crystal  symmetry  case  functional  remark  result
β-gallium(III) oxide  -  O-Al pair (O_i–Al_Ga), charge -1, spin 1/2, on the Ga site with 6 O at a mean 2.00 Å, about C1 symmetry, nucleus: Ga with 6 O at 1.93 to 2.15 Å, 2.54 Å from the atom with the most spin  r2SCAN on HSE06 geometries  this charge is never the stable one  C_Q(⁶⁹Ga) 19.9 MHz; local spin population from Voronoi analysis -0.005 electrons
α-gallium nitride  -  Ti in an interstitial position (Ti_i), charge +3, spin 1/2, about Cs symmetry, nucleus: Ga with 4 N at 1.94 to 2.00 Å, 3.64 Å from the atom with the most spin, mean of 2 alike  r2SCAN on HSE06 geometries  -  C_Q(⁶⁹Ga) 14.3 MHz; local spin population from Voronoi analysis 0.003 electrons
IGZO  P2/m, no. 10  In vacancy (V_In), Ga and Zn ordered in rows, charge -2, spin 1/2, on the In site with 6 O at a mean 2.19 Å, about Cs symmetry, nucleus: Ga with 5 O at 1.86 to 2.21 Å, 4.62 Å from the atom with the most spin, mean of 2 alike  HSE06  -  C_Q(⁶⁹Ga) -10.7 MHz; nuclear quadrupole coupling asymmetry η 0.47; local spin population from Voronoi analysis 0.000 electrons
low quartz (silica)  -  N-Ga pair (N_O–Ga_Si), charge 0, spin 1, about C1 symmetry, nucleus: Ga with 3 O at 1.76 to 1.77 Å and 1 N at 2.00 Å, part of the defect, 2.0 Å from the atom with the most spin  PBEsol on HSE06 geometries  -  C_Q(⁶⁹Ga) 47.3 MHz; local spin population from Voronoi analysis -0.001 electrons
rutile titanium dioxide  -  Ga at the Ti position (Ga_Ti), charge 0, spin 1/2, about C1 symmetry, nucleus: Ga with 6 O at 1.93 to 2.04 Å, part of the defect, 2.04 Å from the atom with the most spin  r2SCAN on HSE06 geometries  -  C_Q(⁶⁹Ga) -8.08 MHz; local spin population from Voronoi analysis -0.007 electrons